Calculated properties

At the r²SCAN ΔSCF on r²SCAN+rVV10 geometries level, an N atom (in C6H18N3Ti; bonded to 2 C and Ti; accepting an H bond from O; one of 3 alike) of the adsorbed product of the step O-H* + Ti(NMe2)4 → O-Ti(NMe2)3* + HNMe2 on Ta2O5 (amorphous, 4.7 surface OH per nm²) (adsorbed at a surface density of 0.79 × 10¹⁴ per cm²) (remark: not checked against measurements; one small patch, and a learned potential made the glass; the surface is metastable, as it has a lower form; the product may have lower forms) shows a N 1s BE shift (ref. N bonded to 2 C and Ti in TDMAT gas) of -0.53 eV, an initial-state part of the N 1s shift (relative to N bonded to 2 C and Ti in gaseous Ti(NMe2)4) of 0.53 eV and a final-state (screening) part of the N 1s shift (relative to N bonded to 2 C and Ti in gaseous Ti(NMe2)4) of -1.06 eV.
At the r²SCAN + transition-state theory with r²SCAN vibrations level, cubic Mo3Al [Pm-3n] (0.2 atomic percent excess molybdenum) (remark: this method missed its lab check on diffusion in compounds; a lower path may exist) shows an Ea of the formula-unit net-transport diffusivity (not tracer) at 300 °C of 5.93 eV, a log10[Df.u. (cm² s⁻¹)] for net mass transport of complete formula units, not tracer diffusion, at 100 °C of -80.9, a log10[Df.u. (cm² s⁻¹)] for net mass transport of complete formula units, not tracer diffusion, at 300 °C of -53.1, a log10[Df.u. (cm² s⁻¹)] for net mass transport of complete formula units, not tracer diffusion, at 400 °C of -45.3, an Arrhenius prefactor of the formula-unit diffusivity for net mass transport, non-tracer of 0.1 cm²/s and a Va of Df.u. (net-transport diffusivity of whole formula units, not tracer) of 0.76 atomic volumes.
According to DD-RSH-CAM, a substitutional Mo impurity at the Zn site (Mo_Zn) in ZnO (zinc oxide) (remark: this charge state isn't settled) has a shortest Mo–O bond length, q = +4 of 1.73 Å, a Δr(Mo) from the lattice site, q = +4 of 0.02 Å, a shortest Mo–O bond length, q = +3 of 1.77 Å, a Δr(Mo) from the lattice site, q = +3 of 0.28 Å, a shortest Mo–O bond length, q = +2 of 1.90 Å and a Δr(Mo) from the lattice site, q = +2 of 0.15 Å.
At the r²SCAN+rVV10 level, oxygen-deficient Sc-doped rutile TiO2 (2 Ti-site Sc and 1 O vacancy in 8 f.u.) ((110) film with in-plane lattice fixed to SnO2, most favorable arrangement found, space group Cm, No. 8) (remark: not checked against measurements; for one orientation of the dopants) shows an average bond length at the Ti sites of 1.935 Å, a shortest bond distance involving titanium of 1.790 Å, a CN_eff(Ti) of 5, a largest titanium shift from the ideal position of 0.42 Å, an average bond length at the Sc sites of 2.128 Å and a shortest bond distance involving scandium of 2.058 Å.
At the HSE06 ΔSCF on r²SCAN+rVV10 geometries level, a Hf atom (in C2H8GaHfO3; bonded to 3 O, and to 2 O of the surface) of the adsorbed product of the step Hf-O-H* + GaMe3 → Hf-O-GaMe2* + CH4 (earlier: HfCl4 binds at O-H and loses Cl as HCl, then H2O replaces the grafted group's Cl with OH, releasing HCl (three times)) on α-cristobalite SiO2(101) slab with single (Q3) silanols at a coverage of 4.9 nm⁻² (adsorbed at a surface density of 0.61 × 10¹⁴ per cm²) (remark: its lab check passed, but had no case like this; its calibration, in a metal, may not carry over; the product may have lower forms; less sure for a transition metal in a compound) shows a BE(Hf 4f7/2) relative to E_vac of the surface prior to adsorption (single-line experimental calibration) of 22.64 eV.
At the HSE06-D3(BJ)//r²SCAN+rVV10 level, the reaction Hf* + 4 F* + CH3OH(g) → Hf vacancy + HfF3(OCH3)(g) + HF(g) at a top Hf atom (originally bonded to already come out onto the surface, 6.3 Å from its site, and has 6 F) on fluorinated m-HfO2(-111), F areal density 18.3 × 10¹⁴ cm⁻² (1.31 nm² cell of a rebuilt version of the surface) (remark: r2SCAN+rVV10 missed its lab check on which materials etch; the surface has many rebuilt forms, and lower ones may exist; the surface is metastable, as it has a lower form) shows a total reaction energy per atom removed of 2.96 eV.
At the PBEsol on r²SCAN+rVV10 geometries level, perovskite SrTiO3 with 2 La for Sr and 2 Ga for Ti in 8 formula units (one quasi-random cell, stress-free, space group Amm2, pseudocubic axes a ≤ b ≤ c) (remark: not checked against measurements; its symmetry isn't settled) shows an average Born effective charge of La along the a axis of 4.29 e, an average Born dynamical charge of La along b of 4.11 e, an average c-axis Born charge of lanthanum of 4.11 e, an average Born effective charge of Sr along the a axis of 2.52 e, an average Born dynamical charge of Sr along b of 2.64 e and an average c-axis Born charge of strontium of 2.64 e.
At the LAK on r²SCAN geometries level, an O atom (bonded to 3 In and 1 Zn; 3.06 Å from the defect) at an O vacancy holding one H (charge -1; as H on metal; the missing O was bonded to 3 In and 1 Ga; nearest metals Ga at 1.7 Å, In at 2.4 Å, In at 2.6 Å, In at 2.9 Å and In at 3.4 Å) in amorphous indium gallium zinc oxide with an atomic ratio of In:Ga:Zn = 3:1:1 (remark: such values missed their lab check; a learned potential made the glass; it may ionize in a larger cell; metals trap two of the electrons, and in HSE06 such forms are almost never as stable as charge +1; includes a lasting rearrangement of the glass) shows a C_Q (e²qQ/h) of ¹⁷O of -2.20 MHz.
At the RPBE//rev-vdW-DF2 level, CCHCHCC on Mo(111) (remark: the same calculation in rev-vdW-DF2 missed its lab check) shows a formation energy (reference species: CH4(g), H2(g)) of 5.99 eV.
According to ωB97X-D3(BJ), the complex formed between Al(CH3)3 and Si(NH2)(OSiH3)3 in the gas phase before they react to yield Al(CH3)2(NH2) and Si(CH3)(OSiH3)3 (singlet; second reactant: a molecular model of an amino group on oxide; surface modeled: silicon oxynitride) has a Si-C internuclear distance for the bond formed in going from reactants to products of 3.49 Å and a MBO of the Si–C bond that forms in the reaction of 0.05.
According to rev-vdW-DF2, CH3N(CH)CH2* → CH3N(CH)CH* + H* on Al/Rh-terminated RhAl(110) (remark: this method missed its lab check) has an ETS − EIS, with the adsorbed reactant as initial state of 0.75 eV.
According to r2SCAN, an O atom (bonded to 2 In and 2 Zn; to 2 In, 1 Ga and 1 Zn without the defect; 2.80 Å from the defect) at an O vacancy holding one H (charge -1; as H on metal; the missing O was bonded to 2 Ga and 1 Zn; nearest metals Zn at 1.7 Å, Ga at 1.8 Å, Ga at 2.6 Å, Zn at 2.9 Å and In at 3.2 Å) in amorphous In-Ga-Zn oxide (In:Ga:Zn = 2:1:2) (remark: not checked against measurements; a learned potential made the glass; it may ionize in a larger cell; metals trap two of the electrons, and in HSE06 such forms are almost never as stable as charge +1; includes a lasting rearrangement of the glass; without the cell's charged background, about 0.2 eV higher per unit of positive charge; with the core hole its sign may differ) has an initial-state ΔBE(O 1s) vs. the O mean in the defect-free film of -0.38 eV and a ΔEB(O 1s, initial state) with respect to the same site in the defect-free cell of -0.39 eV.
At the r²SCAN+rVV10 level, an isolated slab with 3 metal-atom layers built from bulk ferroelectric Pca21 Hf0.5Zr0.5O2 in the (111) orientation (spontaneous polarization along c, Hf and Zr on alternating atomic planes, 2:1 F-for-O exchange, 4 O replaced per 45 Å² of each surface) (remark: not checked against measurements; it may have no barrier to the lower form; only metastable) shows a percent change in the distance between cation planes 1 and 2 with respect to the bulk (counting from the positively polarized surface) of 5.2 % and a percent change in the distance between cation planes 2 and 3 with respect to the bulk (counting from the positively polarized surface) of 6.1 %.
According to r²SCAN+rVV10, the reaction Si-O + HF → Si-F + H-O of one molecule with one Si-O bond in amorphous SiOₓ with x = 1.5 (modelled as Si44O66) (mean over 3 typical bonds) (remark: barely checked against measurements; the glass is a bond-switching model; probably about 0.2 eV too low, to judge by coupled cluster on molecules) has a TS energy (relative to the isolated molecule and bare glass) of 1.00 eV and an activation energy relative to the molecule's lowest-energy state next to the bond of 1.51 eV.
At the LAK on r²SCAN geometries level, a Zn atom (bonded to 4 O; 3.23 Å from the defect) at an O vacancy holding one H (charge +1; as H on metal; the missing O was bonded to 1 Ga and 2 Zn; nearest metals Ga at 1.8 Å, Zn at 2.0 Å, Zn at 2.3 Å, Zn at 2.9 Å and Zn at 3.2 Å) in amorphous indium gallium zinc oxide with an atomic ratio of In:Ga:Zn = 5:1:3 (remark: such values missed their lab check; a learned potential made the glass) shows a ⁶⁷Zn quadrupole coupling constant (C_Q) of 12.5 MHz.
At the r²SCAN + harmonic transition-state theory level, a Si dangling bond (backed by two Si and one Ge, a model of the Pb1 centre) near the interface of SiO2 on strained Si0.75Ge0.25(001), lattice-matched in-plane to Si (1.0 Å into the Si0.75Ge0.25 from interface 1, total charge +1, reaction: Si-H + H in a bond of the channel → bare Si + H2) (remark: one path at one site in one model; an end point may not be fully relaxed; only H's modes are counted; no tunnelling; the same calculation in HSE06 missed its lab check) shows a reverse H/D kinetic isotope effect at 125 °C of 2.5 and a reverse H/D kinetic isotope effect at 400 °C of 2.2.